DFT results

MnPtTi₂ [Fm3̄m] | DFT-r2SCAN | magnetisation 0.21 T | spin polarisation at Fermi level -30 %